First-principles data

A surface Hf atom (bonded to 6 O, and to O of the adsorbate; 1.6 Å below the adsorbate-free surface's top heavy atom; one of 2 alike) beside the adsorbed product of the step O-H* + Ti(OiPr)4 → O-Ti(OiPr)3* + iPrOH on hydroxylated monoclinic HfO2(-111), with 2.3 terminal OH and 2.3 bridging OH per nm² (coverage 0.76 per nm²) was studied in r2SCAN+rVV10 (remark: the product may have lower forms), where its shortest Hf–O bond length equals 2.03 angstrom, its distance from Hf to its farthest bonded O neighbor equals 2.22 angstrom and its r(Hf_surf–O_ads) equals 2.17 angstrom.
Within rev-vdW-DF2, the H-transfer step from adsorbed CH3CCH to the Mo(110) surface, CH3CCH* → CH2CCH* + H* (remark: this method missed its lab check) is found to have an activation energy from the adsorbed reactant of 0.67 eV and a saddle-point energy with respect to the gaseous reactant of -3.36 eV.
Within r2SCAN+rVV10, a single Li adatom on free-standing monolayer h-BN with an H-terminated six-atom ring vacancy (6 rim atoms, one H each) (adsorbed state, 72-atom supercell of the sheet) is found to have an absolute HOMO level on the vacuum scale, atom side of -2.80 eV and a bottom empty electronic level, measured from the vacuum level on the side where the atom sits of -1.86 eV.
the electron-attachment-induced cleavage of vapor-phase COBr2 into neutral COBr and the atomic bromine anion was studied in PBE0-D3(BJ)//ωB97X-D3(BJ) (remark: not checked against measurements), where its 0 K thermochemical threshold energy equals -0.76 eV.
Within hybrid DFT (HSE06), an O vacancy with added F near the interface of amorphous HfO2 on amorphous In2O3 (1.3 Å into the amorphous In2O3 from interface 1) (remark: one site in one model; shallow levels aren't counted) is found to have a lowest-formation-energy charge state across the whole amorphous In2O3 band gap of 1 e.
Within hybrid DFT (HSE06), a silicon–carbon divacancy in 4H-SiC (4H polytype, charge -1, spin 1/2, on the quasi-cubic site of C and the quasi-cubic site of Si, about Cs symmetry, nucleus: Si with 4 C at 1.82 to 1.90 Å, 1.82 Å from the atom with the most spin, mean of 2 alike) is found to have a spin density integrated over the atom's Voronoi cell of 0.007 electrons, an atomic s spin population ρs (PAW sphere) of -0.004 electrons, a PAW-sphere p spin population of the atom of -0.007 electrons and an integrated d spin density inside the atomic PAW sphere of 0.011 electrons.
A complex of hydrogen at an interstitial site and a substitutional platinum dopant in diamond cubic Si (charge 0, Cs symmetry, local vibrational mode: the 2nd highest of 3, a bend or wag of H across its bond to Pt) was studied in PBEsol at r2SCAN's lattice, where its ω_harm (64-site cell, 1 k-point) equals 569 cm-1.
An O atom (neighbours Ga at 2.02 Å (which has 5 O), In at 2.12 Å (5 O), In at 2.18 Å (6 O), Zn at 2.20 Å (5 O)) in InGaZnO4 quenched into the amorphous state at 3 K ps⁻¹ (pristine, quenched model 3, 1 eV broadening, energies calibrated against the measured ZnO peak) was studied in LAK with a full core hole on r2SCAN geometries (remark: such values missed their lab check; a learned potential made the glass), where its rising-edge energy at 0.25 Mb in the O K-edge absorption spectrum equals 531.55 eV, its center of gravity of the O K-edge absorption from 528 to 548 eV equals 538.41 eV, its 1st peak energy in O K-XANES (of 3 peaks) equals 533.4 eV, its absorption peak position E_peak at the O K edge (peak 2 of 3) equals 536.1 eV and its energy position of peak 3 of 3 in the O K-edge absorption spectrum equals 540.4 eV.
Within DFT (LDA), polar orthorhombic (Pca21) HfO2 with Al on 6.25% of the cation sites and Ta on 6.25% of the cation sites (stress-free, one quasi-random Hf28Al2Ta2O64 cell, uniform polarization reversal with the polar and spacer layers swapping roles) (remark: not checked against measurements) is found to have a switching barrier Eb of 90.6 meV per formula unit, a ΔE between final and initial polarization states, E_final − E_initial, with dopants kept on their original sites of 9.0 meV per formula unit and a Ps = ΔP/2 along the c axis of 53.0 μC cm⁻².
Within HSE06 ΔSCF on r2SCAN geometries, the nearest metal to an H on metal at an O vacancy holding two H (charge +2) in a-In–Ga–Zn–O with cation ratio In:Ga:Zn = 1:3:6 (remark: not checked against measurements; a learned potential made the glass; without the cell's charged background, about 0.2 eV higher per unit of positive charge; some sites aren't minima in HSE06; some sites include a lasting rearrangement of the glass) is found to have an average Ga 2p chemical shift at 4 gallium sites from the mean gallium binding energy in the defect-free film of 0.43 eV, a Ga 2p binding energy minus its mean value in the defect-free film (minimum over 4 Ga sites) of 0.10 eV and a XPS binding-energy shift of Ga 2p from the gallium average in the defect-free film (highest value among 4 sites where the probed atom is Ga) of 0.73 eV.
the O-transfer step from adsorbed CO2 to the Ir(211) surface, CO2* → CO* + O* was studied in harmonic transition-state theory on rev-vdW-DF2 (remark: this method missed its lab check on barriers), where its log10(kf/s⁻¹) at 200 °C equals 8.5, its log10(kf/s⁻¹) at 300 °C equals 9.2, its log10(kf/s⁻¹) at 400 °C equals 9.7, its log10 of the backward rate constant in site⁻¹ s⁻¹ at 300 °C and unit coverages equals -2.3 and its log10 of the reactive uptake coefficient per gas-surface collision at T = 300 °C equals -1.1.
A Zn atom (bonded to 3 O at 1.84 to 2.07 Å and 1 N at 1.92 Å; bonded to the added N; 1.9 Å into the amorphous In3GaZn2O8 from the interface) at N on O's site with added H (charge +3; spin moment 1 μB; 1.8 Å into the amorphous In3GaZn2O8 from the interface) in a stack of amorphous HfO2 film on amorphous In3GaZn2O8 was studied in r2SCAN ΔSCF on HSE06 geometries (remark: atoms' shifts narrowly missed their lab check; one small model of the interface; the mean of any spin-split line; includes a wider rearrangement of the stack; atoms move off their sites; a lower structure may be missing), where its Zn 2p core-electron binding energy shift (ΔCEBE), zeroed at the interior average of the amorphous In3GaZn2O8 film without the defect equals 0.23 eV.